monoclinic Sr-Ir-Zn compound Sr₆IrZn₂ (P2₁/c); r2SCAN; magnitude of the Zn quadrupole coupling constant: 6.68 MHz; highest nuclear quadrupole resonance frequency of zinc: 1.83 MHz
orthorhombic strontium iridium silicide (SrIrSi) (Cmce); r2SCAN; magnitude of the Ir quadrupole coupling constant: 576 MHz; highest nuclear quadrupole resonance frequency of iridium: 322 MHz
tetragonal Ba-Sr-Ga compound BaSr₂Ga (P4/mmm); r2SCAN; magnitude of the Sr quadrupole coupling constant: 3.93 MHz; highest nuclear quadrupole resonance frequency of strontium: 0.656 MHz; EFG Vzz (Ga): -3.22 ×10²¹ V/m²; asymmetry parameter of the electric field gradient at Ga: 0.00; magnitude of the Ga quadrupole coupling constant: 13.3 MHz; highest nuclear quadrupole resonance frequency of gallium: 6.65 MHz
tetragonal V-Pd-Pt-Au compound VPdPtAu (P4mm); r2SCAN; magnitude of the Au quadrupole coupling constant: 86.6 MHz; highest nuclear quadrupole resonance frequency of gold: 43.5 MHz
triclinic La-Ir-Au compound La₃IrAu (P-1); r2SCAN; magnitude of the Au quadrupole coupling constant: 206 MHz; highest nuclear quadrupole resonance frequency of gold: 110 MHz
rhombohedral Sr₂AuO₂F (R-3m); r2SCAN; magnitude of the Au quadrupole coupling constant: 637 MHz; highest nuclear quadrupole resonance frequency of gold: 319 MHz
tetragonal potassium iridium arsenide (KIr₂As₂) (I4/mmm); r2SCAN; magnitude of the Ir quadrupole coupling constant: 235 MHz; highest nuclear quadrupole resonance frequency of iridium: 117 MHz
tetragonal barium gold zinc germanide (BaAuZnGe₂) (I-4m2); r2SCAN; magnitude of the Au quadrupole coupling constant: 99.4 MHz; highest nuclear quadrupole resonance frequency of gold: 49.7 MHz